First-principles data

pristine TiN(100), reaction C2H5S2* → C2H4 + HS* + S* at a full inhibitor layer of 1,2-ethanedithiol (bound by ethanedithiol → C2H5S2* + ½ H2; 3.4 per nm²), surface cell area 1.78 nm²
functional: transition-state theory on optB88-vdW//r²SCAN+rVV10
remark: r2SCAN+rVV10 missed its lab check on layers' densities and losses; a structure isn't fully relaxed; faster ways of decomposing weren't searched; other bonds change too; the product can fall back, so it assumes a further step that takes 1 s; the products may lie far above their lowest places; the reference surface relaxed to a lower form; with estimated vibrations
log10 of the net rate per site in s⁻¹, ignoring competing reactions (150 °C): -3.3
log10 of the net rate per site in s⁻¹, ignoring competing reactions (250 °C): -1.5
log10 of the net rate per site in s⁻¹, ignoring competing reactions (350 °C): -1.1
log10 of the net rate per site in s⁻¹, ignoring competing reactions (450 °C): -0.8

(0001) face of 4H-SiC with a single hydrogen atom on every outermost silicon, reaction Si-H* + HfCp(NMe2)3 → Si-Hf(C5H5)(NMe2)2* + HNMe2 (HfCp(NMe2)3 = (cyclopentadienyl)tris(dimethylamido)hafnium), 10 Pa gas pressure, 0.98 nm² cell
functional: transition-state theory on HSE06-D3(BJ)//r²SCAN+rVV10
remark: r2SCAN+rVV10 missed its lab check on sticking probabilities; from a constrained structure, not a true saddle; on the hexagonally stacked one of this polytype's two terraces; with estimated vibrations
log10 of the net rate per site in s⁻¹, ignoring competing reactions (150 °C): -16.1
log10 of the net rate per site in s⁻¹, ignoring competing reactions (250 °C): -13.9
log10 of the net rate per site in s⁻¹, ignoring competing reactions (350 °C): -12.3
log10 of the net rate per site in s⁻¹, ignoring competing reactions (450 °C): -11.2

(NH2 + H)/Si(100)-(2×1) (1 NH2 and 1 H per dimer, all NH2 on the same side of the row), reaction Mo(CO)6 → Mo(CO)5* + CO, 10 Pa gas pressure, 1.18 nm² cell
functional: transition-state theory on r²SCAN+rVV10
remark: this method missed its lab check on sticking probabilities
log10 of the net rate per site in s⁻¹, ignoring competing reactions (150 °C): -11.2
log10 of the net rate per site in s⁻¹, ignoring competing reactions (250 °C): -9.1
log10 of the net rate per site in s⁻¹, ignoring competing reactions (350 °C): -7.6
log10 of the net rate per site in s⁻¹, ignoring competing reactions (450 °C): -6.6

adsorbate-free (111) surface of CoSi2 whose outermost trilayer is Si-Co-Si, reaction HfCl4 → HfCl3* + Cl* at a full inhibitor layer of (dimethylamino)trimethylsilane (bound by SiMe3(NMe2) → SiC5H14N* + H*; 2.7 per nm²), 10 Pa gas pressure, 1.10 nm² cell
functional: transition-state theory on rev-vdW-DF2//r²SCAN+rVV10
remark: not checked against measurements; a surface atom is drawn up, over an unknown barrier; from a constrained structure, not a true saddle; the product can fall back, so it assumes a further step that takes 1 s; the top may be a constrained point on the way into the layer; with estimated vibrations
log10 of the net rate per site in s⁻¹, ignoring competing reactions (150 °C): -19.2
log10 of the net rate per site in s⁻¹, ignoring competing reactions (250 °C): -17.7
log10 of the net rate per site in s⁻¹, ignoring competing reactions (350 °C): -17.0

bare Rh(111), reaction Hf(NMe2)4 → Hf(NMe2)3* + NMe2* (Hf(NMe2)4 = tetrakis(dimethylamido)hafnium), 0.99 nm² cell, gas at 10 Pa
functional: transition-state theory on r²SCAN+rVV10
remark: this method missed its lab check on sticking probabilities; crowded by its periodic images; r2SCAN+rVV10's magnetism here may be an artefact; the product can fall back, so it assumes a further step that takes 1 s; with estimated vibrations
log10 of the net rate per site in s⁻¹, ignoring competing reactions (150 °C): -8.2
log10 of the net rate per site in s⁻¹, ignoring competing reactions (250 °C): -6.8
log10 of the net rate per site in s⁻¹, ignoring competing reactions (350 °C): -5.7
log10 of the net rate per site in s⁻¹, ignoring competing reactions (450 °C): -5.0

bare Ru(0001) slab, reaction Ta(NMe2)5 → Ta(NMe2)4* + NMe2* (Ta(NMe2)5 = pentakis(dimethylamido)tantalum) at a full inhibitor layer of bis(dimethylamino)dimethylsilane (bound by SiMe2(NMe2)2 → SiC6H17N2* + ½ H2; 1.9 per nm²), less one molecule per cell,, 10 Pa gas pressure, 1.57 nm² cell
functional: transition-state theory on optB88-vdW//r²SCAN+rVV10
remark: not checked against measurements; from a constrained structure, not a true saddle; the inhibitors move aside, over an unknown barrier; the top may be a constrained point on the way into the layer; with estimated vibrations
log10 of the net rate per site in s⁻¹, ignoring competing reactions (150 °C): -11.3
log10 of the net rate per site in s⁻¹, ignoring competing reactions (250 °C): -10.3
log10 of the net rate per site in s⁻¹, ignoring competing reactions (350 °C): -10.4

amorphous HfO2 surface bearing 6.7 OH groups per nm², reaction [C6H6N]* + HfCpCl3 → Cl* + [C6H6N]Hf(C5H5)Cl2 (HfCpCl3 = trichloro(cyclopentadienyl)hafnium) at a full inhibitor layer of aniline (bound by aniline + OH* → C6H6N* + H2O; 4.2 per nm²), less one molecule per cell,, 10 Pa gas pressure, 1.19 nm² cell
functional: transition-state theory on ωB97M-V//r²SCAN+rVV10
remark: not checked against measurements; from a constrained structure, not a true saddle; one patch of a glass that a learned potential made; with estimated vibrations
log10 of the net rate per site in s⁻¹, ignoring competing reactions (150 °C): -0.4
log10 of the net rate per site in s⁻¹, ignoring competing reactions (250 °C): -0.7
log10 of the net rate per site in s⁻¹, ignoring competing reactions (350 °C): -0.9

clean C54-TiSi2(001), reaction Hf(MeCp)2Me(OMe) → Hf(MeCp)2Me* + OMe* (Hf(MeCp)2Me(OMe) = methoxo(methyl)bis(methylcyclopentadienyl)hafnium), 10 Pa gas pressure, 1.57 nm² cell
functional: transition-state theory on r²SCAN+rVV10
remark: this method missed its lab check on sticking probabilities; a lower, reacted state exists; other bonds change too; the product can fall back, so it assumes a further step that takes 1 s; the saddle may be that of another motion; the slab has a lower form
log10 of the net rate per site in s⁻¹, ignoring competing reactions (150 °C): 4.1
log10 of the net rate per site in s⁻¹, ignoring competing reactions (250 °C): 3.3
log10 of the net rate per site in s⁻¹, ignoring competing reactions (350 °C): 0.2
log10 of the net rate per site in s⁻¹, ignoring competing reactions (450 °C): -2.0

bare Cu(111) slab, reaction [C4H9S]* + Ru(C6H6)(chd) → [C4H9S]Ru(C6H6)* + chd (Ru(C6H6)(chd) = (benzene)(1,3-cyclohexadiene)ruthenium) at a full inhibitor layer of butanethiol (bound by BuSH → C4H9S* + ½ H2; 6.1 per nm²), 10 Pa gas pressure, 1.48 nm² cell
functional: transition-state theory on r²SCAN+rVV10
remark: not checked against measurements; from a constrained structure, not a true saddle; the final products' energy is unknown; with estimated vibrations
log10 of the net rate per site in s⁻¹, ignoring competing reactions (150 °C): -90.7
log10 of the net rate per site in s⁻¹, ignoring competing reactions (250 °C): -73.5
log10 of the net rate per site in s⁻¹, ignoring competing reactions (350 °C): -61.7

bare Ta(110) slab, reaction [C6H5N]H* + HfCl4 → [C6H5N]HfCl3* + HCl at a full inhibitor layer of aniline (bound by aniline → C6H6N* + ½ H2; 2.4 per nm²), 10 Pa gas pressure, 1.23 nm² cell
functional: transition-state theory on optB88-vdW//r²SCAN+rVV10
remark: not checked against measurements; with estimated vibrations
log10 of the net rate per site in s⁻¹, ignoring competing reactions (150 °C): -5.6
log10 of the net rate per site in s⁻¹, ignoring competing reactions (250 °C): -4.8
log10 of the net rate per site in s⁻¹, ignoring competing reactions (350 °C): -4.1

bare W(110) slab, reaction [C2H3O2]* + Hf(MeCp)2Me2 → Me* + [C2H3O2]Hf(MeCp)2Me* (Hf(MeCp)2Me2 = dimethylbis(methylcyclopentadienyl)hafnium) at a full inhibitor layer of acetic acid (bound by AcOH → C2H3O2* + ½ H2; 7.4 per nm²), less one molecule per cell,, 10 Pa gas pressure, 1.48 nm² cell
functional: transition-state theory on rev-vdW-DF2//r²SCAN+rVV10
remark: not checked against measurements; from a constrained structure, not a true saddle; its electronic state is in doubt; the final products' energy is unknown; with estimated vibrations
log10 of the net rate per site in s⁻¹, ignoring competing reactions (150 °C): -50.0
log10 of the net rate per site in s⁻¹, ignoring competing reactions (250 °C): -41.0
log10 of the net rate per site in s⁻¹, ignoring competing reactions (350 °C): -35.0

α-cristobalite SiO2(101) with 4.9 NH2 per nm², reaction Ru(tmm)(CO)3 → Ru(tmm)(CO)2* + CO (Ru(tmm)(CO)3 = tricarbonyl(trimethylenemethane)ruthenium), 1.63 nm² cell, gas at 10 Pa
functional: transition-state theory on HSE06-D3(BJ)//r²SCAN+rVV10
remark: r2SCAN+rVV10 missed its lab check on sticking probabilities; a lower path may exist; the slab has a lower form; the surface is metastable, as it has a lower form
log10 of the net rate per site in s⁻¹, ignoring competing reactions (150 °C): -13.0
log10 of the net rate per site in s⁻¹, ignoring competing reactions (250 °C): -10.5
log10 of the net rate per site in s⁻¹, ignoring competing reactions (350 °C): -8.8
log10 of the net rate per site in s⁻¹, ignoring competing reactions (450 °C): -7.5